Calculated properties

Calculations on the solution equilibrium C₈H₆O₄ ⇄ C₈H₅O₄⁻ + H⁺ (solvent: water) (ligand, in any protonation state: phthalate) with r2SCAN-D4/SMD//B3LYP-D4 with no outer waters and a literature proton hydration energy (remark: the same calculation in ωB97M-V/SMD missed its lab check; the method's mean absolute error on like measurements is 3.4 log units) yield an acid dissociation constant (pKa) at 25 °C of 4.9.